First-principles data

Na2NiPuO6 (space group P21/c) was studied in r2SCAN+U, where its formation energy relative to the convex hull equals 104 meV/atom and its crystallographic density D$_{x}$ equals 6.45 g cm⁻³.
C$_{4}$H$_{12}$CuN$_{10}$O$_{2}$ (space group No. 14) was studied in r2SCAN+rVV10, where its hole effective mass along c equals 5.0 m₀ and its hole mass along the b-axis equals 7.1 m₀.
SnCaK$_{2}$Se$_{4}$ (space group No. 121) was studied in r2SCAN+rVV10, where its average QTAIM charge of K equals 0.80 e, its average QTAIM charge of Ca equals 1.50 e, its average QTAIM charge of Sn equals 1.22 e and its average QTAIM charge of Se equals -1.08 e.
Pb$_{2}$AgCl$_{5}$ (space group No. 15) was studied in r2SCAN+rVV10, where its closest Ag–Cl contact distance equals 2.68 angstrom and its closest Pb–Cl contact distance equals 2.83 angstrom.
HfMg (space group No. 166) was studied in DFT-r2SCAN, where its absolute value of the nuclear quadrupole coupling constant of hafnium equals 1470 MHz and its highest NQR transition frequency for Hf equals 315 MHz.
Within DFT-r2SCAN, HfPSe (space group No. 71) is found to have a ρλ along the worst axis of 248 ×10⁻¹⁶ Ω m².
Ti4Fe3Ni (space group Pmmm) was studied in DFT-r2SCAN, where its average QTAIM charge of Ti equals 1.26 e, its average QTAIM charge of Fe equals -1.25 e and its average QTAIM charge of Ni equals -1.31 e.
H$_{3}$PO$_{3}$ (space group No. 33) was studied in r2SCAN+rVV10, where its average QTAIM charge of H equals 0.27 e, its average QTAIM charge of P equals 3.66 e and its average QTAIM charge of O equals -1.49 e.
Within DFT-r2SCAN, RuInSbO$_{6}$ (space group No. 102) is found to have a paramagnetic Curie temperature θ$_{p}$ of -60 K.
RuMgSr$_{2}$O$_{6}$ (space group No. 225) was studied in DFT-r2SCAN, where its average Bader volume per Sr atom equals 15.8 Å³, its average Bader volume per Mg atom equals 4.3 Å³, its average Bader volume per Ru atom equals 8.9 Å³ and its average Bader volume per O atom equals 12.7 Å³.
Pd$_{14}$TaMg (space group No. 123) was studied in DFT-r2SCAN, where its absorptive part of the interband relative permittivity at 3 eV equals 14 and its absorptive part of the interband relative permittivity at 5 eV equals 5.8.
Within r2SCAN shifted to the HSE06 gap, AgBa$_{2}$LiH$_{6}$ (space group No. 225) is found to have a direct optical absorption coefficient α at λ = 589 nm of 1.2 per μm and a theoretical maximum power conversion efficiency of a 0.5 μm thick solar cell from direct absorption of 19.8 %.
Within r2SCAN+U+rVV10, V$_{2}$TlCs$_{3}$Cl$_{9}$ (space group No. 12) is found to have an enthalpy of formation of -1.82 eV/atom.
Within DFT-r2SCAN, CeAu3Al7 (space group R-3c) is found to have a largest sphere-integrated spin magnetic moment of 0.96 Bohr magnetons and a relative energy of the lowest-lying non-altermagnetic spin structure (lowest altermagnet taken as zero) of -208 meV per magnetic atom.
CoSrP$_{2}$O$_{7}$ (space group No. 14) was studied in r2SCAN+U, where its Sr-site V$_{zz}$ equals 3.48 ×10²¹ V/m², its asymmetry parameter of the electric field gradient at Sr equals 0.84, its absolute value of the nuclear quadrupole coupling constant of strontium equals 25.7 MHz, its highest NQR transition frequency for Sr equals 4.03 MHz, its Co-site V$_{zz}$ equals 8.39 ×10²¹ V/m² and its asymmetry parameter of the electric field gradient at Co equals 0.90.
RhMg$_{2}$Sc$_{2}$ (space group No. 139) was studied in DFT-r2SCAN, where its ρλ along the worst axis equals 25.4 ×10⁻¹⁶ Ω m².
Pd$_{2}$Mg$_{2}$CaAs$_{2}$ (space group No. 166) was studied in DFT-r2SCAN, where its average volume per atom equals 18.8 Å³/atom.
Sn$_{4}$InS$_{5}$ (space group No. 87) was studied in DFT-r2SCAN, where its intraband plasma frequency equals 2.47 eV, its r.m.s. Fermi speed equals 5.96 ×10⁵ m/s, its electrical resistivity times electron MFP equals 49.3 ×10⁻¹⁶ Ω m², its smallest intraband plasma frequency equals 2.37 eV, its largest principal plasma frequency equals 2.65 eV and its resistivity × MFP along the best axis equals 40.9 ×10⁻¹⁶ Ω m².
Pt$_{2}$PdTi (space group No. 123) was studied in DFT-r2SCAN, where its Ti-site V$_{zz}$ equals -0.90 ×10²¹ V/m², its asymmetry parameter of the electric field gradient at Ti equals 0.00, its absolute value of the nuclear quadrupole coupling constant of titanium equals 5.38 MHz, its highest NQR transition frequency for Ti equals 1.15 MHz, its Pd-site V$_{zz}$ equals -6.12 ×10²¹ V/m² and its asymmetry parameter of the electric field gradient at Pd equals 0.00.
SnTaZr (space group No. 139) was studied in DFT-r2SCAN, where its bare intraband plasma frequency ħω_p equals 3.76 eV, its minimum unscreened ħω_p over polarizations equals 3.42 eV, its lowest plasmon excitation energy equals 16.93 eV, its −ε$_{1}$/ε$_{2}$ at 633 nm equals 0.02, its solar absorptance of an opaque sample equals 45 % and its VLT (10 nm film) equals 25 %.
Within DFT-r2SCAN, AgMg$_{4}$Y (space group No. 189) is found to have an average Bader volume per Y atom of 21.2 Å³, an average Bader volume per Mg atom of 16.9 Å³ and an average Bader volume per Ag atom of 46.6 Å³.
Within r2SCAN+rVV10, Y$_{2}$GeBr$_{2}$ (space group No. 166) is found to have an electron density-of-states effective mass of 2.6 m₀, a N$_{C}$ (300 K) of 1.1e+20 cm^-3, an energy offset of the second conduction band from the first of 2.21 eV, a hole effective mass of 1.1 m₀, a hole DOS effective mass of 2.4 m₀ and a VB effective density of states at 300 K of 9.5e+19 cm^-3.
Within r2SCAN+U, Ni2V3W(PO4)6 (space group P1) is found to have an enthalpy of formation of -2.35 eV/atom.
Within DFT-r2SCAN, In$_{2}$SrBa$_{6}$ (space group No. 12) is found to have a Sr-site V$_{zz}$ of -3.54 ×10²¹ V/m², an asymmetry parameter of the electric field gradient at Sr of 0.70, an absolute value of the nuclear quadrupole coupling constant of strontium of 26.1 MHz, a highest NQR transition frequency for Sr of 4.18 MHz, an In-site V$_{zz}$ of 6.25 ×10²¹ V/m² and an asymmetry parameter of the electric field gradient at In of 0.44.
AlV$_{2}$B$_{6}$ (space group No. 191) was studied in DFT-r2SCAN, where its logarithmic volume derivative of the magnetic moment equals 3.62 and its incompressibility K equals 230 GPa.
Zn$_{5}$Au$_{6}$Sc (space group No. 65) was studied in DFT-r2SCAN, where its average QTAIM charge of Sc equals 1.67 e, its average QTAIM charge of Au equals -0.76 e and its average QTAIM charge of Zn equals 0.57 e.
PtTa$_{4}$C$_{2}$ (space group No. 63) was studied in DFT-r2SCAN, where its 5d-projected local density of states at the Fermi level per eV per tantalum atom equals 0.47, its 5d-projected local density of states at the Fermi level per eV per platinum atom equals 0.28 and its 2p-projected local density of states at the Fermi level per eV per carbon atom equals 0.079.
Within r2SCAN+U, FeCuK$_{2}$Cl$_{6}$ (space group No. 225) is found to have an effective mass of electrons of 0.94 m₀.
BaAlIO6 (space group P312) was studied in DFT-r2SCAN, where its computed min. direct gap (incl. SOC) equals 3.70 eV.
ErS$_{2}$ (space group No. 129) was studied in DFT-r2SCAN, where its bare intraband plasma frequency ħω_p equals 5.57 eV, its minimum unscreened ħω_p over polarizations equals 0.18 eV, its lowest plasmon excitation energy equals 2.59 eV, its transparency bandwidth above the plasmon resonance equals 0.00 eV, its −ε$_{1}$/ε$_{2}$ at 633 nm equals 0.62 and its solar absorptance of an opaque sample equals 44 %.
CuIr$_{8}$ (space group No. 139) was studied in DFT-r2SCAN, where its D(E$_{F}$) equals 0.98 per eV per atom.
Within DFT-r2SCAN, CaIrZnGa (space group Cmc21) is found to have an average QTAIM charge of Ca of 1.39 e, an average QTAIM charge of Ir of -1.54 e, an average QTAIM charge of Zn of 0.05 e and an average QTAIM charge of Ga of 0.10 e.